{"formula": "CaHg2", "sg": "P6/mmm", "case": "(11-20) surface, 9.8 Å film", "xc": "BLYP", "computed band gap [eV]": 0.00}
{"formula": "monoclinic Nb7S12", "sg": "C2/m", "xc": "rev-vdW-DF2", "energy of formation [eV/atom]": -1.28}
{"formula": "Ta2AlC MAX phase", "sg": "P63/mmc", "xc": "DFT (PBEsol)", "density of states within about 0.4 eV of the Fermi level [states/eV per atom]": 0.320}
{"formula": "Mg2Y6C", "sg": "C2/m", "case": "(001) surface, 17.1 Å film", "xc": "DFT (PBEsol)", "mean distance to the nearest neighbour [Å]": 2.592, "distance between the film's outermost nuclei [Å]": 14.58, "shortest distance between two atoms [Å]": 2.381}
{"formula": "monoclinic Nb8Fe2PdSb4", "sg": "C2", "xc": "r2SCAN meta-GGA", "lattice constant a [Å]": 11.62, "lattice constant b [Å]": 10.55, "lattice constant c [Å]": 4.918}
{"formula": "tetragonal dibarium germanate", "sg": "I4/mmm", "case": "(001) slab, 19.4 Å film", "xc": "DFT (PBEsol)", "surface energy [J/m2]": 0.36}
{"formula": "rhombohedral ordered Sn0.125Ge0.75Si0.125", "sg": "R3m", "xc": "BEEF-vdW", "density of states within about 0.4 eV of the Fermi level [states/eV per atom]": 0.047}
{"formula": "rhombohedral WCo4NiSi9", "sg": "R3m", "case": "neutral Si vacancy defect (site 2 of 9), 45-atom cell", "xc": "AM05", "density of states within about 0.4 eV of the Fermi level [states/eV per atom]": 0.357}
{"formula": "L21 NbRu2Al", "case": "Mn substituting for Nb, 1 in 8", "xc": "HSE06 hybrid DFT", "density of states within about 0.4 eV of the Fermi level [states/eV per atom]": 0.095, "spin polarisation near the Fermi level [%]": 60.34, "net spin moment of the cell [μB]": 2.059, "largest spin moment on one atom [μB]": 3.717}
{"formula": "Co4Pt3", "sg": "I4/mmm", "case": "(100) surface, 5.3 Å film", "xc": "r2SCAN meta-GGA", "mean distance to the nearest neighbour [Å]": 2.452, "shortest distance between two atoms [Å]": 2.311}
{"formula": "orthorhombic AgCuIn2Te2S2", "sg": "Fmm2", "xc": "r2SCANh", "computed band gap [eV]": 0.50}
{"formula": "tetragonal FeIr5In4", "sg": "P4/mmm", "case": "(110) slab, 8.5 Å film", "xc": "PBEsol+DMFT", "computed band gap [eV]": 0.00}
{"formula": "monoclinic ordered Mg0.4Zn0.6S", "sg": "C2", "xc": "r2SCAN meta-GGA", "bulk modulus [GPa]": 70}
{"formula": "monoclinic Sr3Ag8In3", "sg": "C2/m", "case": "neutral Sr vacancy defect (17-fold site), 28-atom cell, from the pure elements", "xc": "DFT (PBEsol)", "defect formation energy [eV]": 2.96}
{"formula": "La3B2N4", "case": "(100) film, about 7 Å thick", "xc": "PBEsol+D3(BJ)", "density of states within about 0.2 eV of the Fermi level [states/eV per atom]": 0.352}
{"formula": "tetragonal Ta3Ru", "sg": "P4/mmm", "case": "Au substituting for Ru, 1 in 8", "xc": "DFT (PBEsol)", "density of states within about 0.4 eV of the Fermi level [states/eV per atom]": 0.622}
{"formula": "orthorhombic Sc5Co2As", "sg": "Fmmm", "xc": "r2SCAN+SOC", "density of states within about 0.4 eV of the Fermi level [states/eV per atom]": 0.951}
{"formula": "rhombohedral AISe", "sg": "R-3m", "case": "Co substituting for Ag, 1 in 7", "xc": "HSE06 hybrid DFT", "remark": "doubtful: it includes the strain energy of another functional's geometry", "substitution energy [eV]": 1.19}
{"formula": "eta-AuSn4", "sg": "Ccce", "case": "(001) slab, 13.0 Å film", "xc": "r2SCAN meta-GGA", "mean distance to the nearest neighbour [Å]": 2.785, "distance between the film's outermost nuclei [Å]": 11.64, "shortest distance between two atoms [Å]": 2.715}
{"formula": "trigonal Cs2LiIrBr6", "sg": "P-3m1", "case": "(11-20) slab, 11.2 Å film", "xc": "r2SCAN meta-GGA", "electron affinity [eV]": 3.74}
{"formula": "InSiTe3", "sg": "P-31m", "case": "Mo substituting for In, 1 in 6", "xc": "r2SCAN+rVV10", "net spin moment of the cell [μB]": 3.001, "largest spin moment on one atom [μB]": 2.380}
{"formula": "Ta3Ni", "sg": "Pm-3n", "case": "neutral Ta vacancy, 32-atom cell", "xc": "DFT-LDA", "density of states within about 0.4 eV of the Fermi level [states/eV per atom]": 0.905}
{"formula": "tetragonal CaAu2GaAl", "sg": "I-4m2", "xc": "DFT (PBEsol)", "elastic constant C33 [GPa]": 132.1, "elastic constant C44 [GPa]": 30.49, "Poisson's ratio (Hill average)": 0.408}
{"formula": "orthorhombic CdZn2S2Te", "sg": "Imm2", "xc": "MACE-MPA-0 (machine-learned potential)", "energy of formation [eV/atom]": -0.63}